- CaLaIrO₆ [P3̄1c]: DFT (r2SCAN) volume scaling exponent of the magnetic moment 0.02, bulk modulus B 103 GPa
- Y₃Zr₃RuBi₂ [P6̄2m]: r²SCAN+rVV10 volume scaling exponent of the magnetic moment 1.15, bulk modulus B 79.2 GPa
- Zr₂Co₂Ge₂C [C2/m]: DFT (r2SCAN) volume scaling exponent of the magnetic moment 2.08, bulk modulus B 166 GPa
- BaLaMnO₄ [I4mm]: r²SCAN+U volume scaling exponent of the magnetic moment 0.14, bulk modulus B 115 GPa
- Fe6CoGe [P4/mmm]: DFT (r2SCAN) volume scaling exponent of the magnetic moment 0.66, bulk modulus B 158 GPa
- YFeCoGe₂ [I4̄m2]: DFT (r2SCAN) volume scaling exponent of the magnetic moment 0.64, bulk modulus B 118 GPa
- HfZr₃Zn₈ [P3m1]: DFT (r2SCAN) volume scaling exponent of the magnetic moment 0.41, bulk modulus B 115 GPa
- Ti₂ZnSb₃ [P4̄m2]: DFT (r2SCAN) volume scaling exponent of the magnetic moment 11.6, bulk modulus B 93.1 GPa
- Sc₃MnC₄ [Immm]: DFT (r2SCAN) volume scaling exponent of the magnetic moment 1.51, bulk modulus B 167 GPa
- Sc₃CoZn [Fmmm]: DFT (r2SCAN) volume scaling exponent of the magnetic moment 10.9, bulk modulus B 75.0 GPa
- FePt₆Cu₅ [Immm]: DFT (r2SCAN) volume scaling exponent of the magnetic moment 0.12, bulk modulus B 215 GPa
- NbCo₂Al₃ [P4/mmm]: DFT (r2SCAN) volume scaling exponent of the magnetic moment 3.25, bulk modulus B 165 GPa
- Sr₃NbO₆ [P2₁/c]: DFT (r2SCAN) volume scaling exponent of the magnetic moment 0.23, bulk modulus B 105 GPa
- Ru₂MnAl [P4/mmm]: DFT (r2SCAN) volume scaling exponent of the magnetic moment 1.41, bulk modulus B 215 GPa
- MgZr₂Cu₂ [P4₂/mnm]: DFT (r2SCAN) volume scaling exponent of the magnetic moment 1.62, bulk modulus B 105 GPa
- FeCo₆Ga [P6̄m2]: DFT (r2SCAN) volume scaling exponent of the magnetic moment 0.69, bulk modulus B 191 GPa